Simulation summary

formula  space group  case  functional  remark  result
MgAl2O4 spinel  Fd-3m  K on Mg's site  HSE06  a charge may not be stable; a further charge may be stable; not checked against measurements  highest stable charge 3 e
2H-molybdenum(IV) selenide  -  Bi_Se  r2SCAN+rVV10 with HSE06 band edges  this method missed its lab check  highest stable charge 0.00 e; lowest stable charge -1 e